Calculated properties

optB88-vdW//r²SCAN+rVV10 gives the reaction O-H* + HfCp(NMe2)3 → O-Hf(C5H5)(NMe2)2* + HNMe2 (HfCp(NMe2)3 = (cyclopentadienyl)tris(dimethylamido)hafnium) at a full inhibitor layer of pivalic acid (bound by tBuCOOH + OH* → C5H9O2* + H2O; 3.3 per nm²), less one molecule per cell, on amorphous HfO2 with 6.7 OH per nm² (1.19 nm² cell) (remark: not checked against measurements; one patch of a glass that a learned potential made) a transition-state energy (relative to the separated reactants) of 1.06 eV, an activation barrier (from the adsorbed state) of 2.47 eV, a shift of the transition-state energy by the inhibitor (inhibited less uninhibited surface, each at its best site) of 2.79 eV, a reaction energy (from the separated reactants to the adsorbed products) of -0.16 eV and a reaction energy (from the separated reactants to the separated products) of -0.47 eV.
LAK on r²SCAN geometries gives an O atom (bonded to 3 Ga and 1 Zn at 1.83 to 2.24 Å) in amorphous Ga-Zn oxide (Ga:Zn = 5:1) (defect-free, quenched sample 1) (remark: such values missed their lab check; a learned potential made the glass; the sign means little, as η is near 1) a quadrupole coupling C_Q of ¹⁷O of 3.78 MHz.
HSE06 + Boltzmann transport with a constant mean free path predicts that orthorhombic Y2ReC2 (space group Pnma) (r2SCAN-relaxed structure, b < a < c) (remark: not checked against measurements) has a transverse orbital magnetoresistance Δρ/ρ (averaged over three axes, with field times mean free path at 100 T nm) of 1.5 %, a transverse orbital magnetoresistance Δρ/ρ (averaged over three axes, with field times mean free path at 1000 T nm) of 34 %, a longitudinal orbital magnetoresistance Δρ/ρ (averaged over three axes, with field times mean free path at 100 T nm) of 0.67 % and a longitudinal orbital magnetoresistance Δρ/ρ (averaged over three axes, with field times mean free path at 1000 T nm) of 15 %.
a collision-limit estimate on r²SCAN-D4//PBE0-D3(BJ) predicts that the gas-phase reaction SiCl2(NH3) → SiCl2 + NH3 (remark: not checked against measurements) has a log10 of an upper bound on the high-pressure rate constant in s⁻¹ (200 °C) of 7.1, a log10 of an upper bound on the high-pressure rate constant in s⁻¹ (300 °C) of 8.8 and a log10 of an upper bound on the high-pressure rate constant in s⁻¹ (400 °C) of 10.0.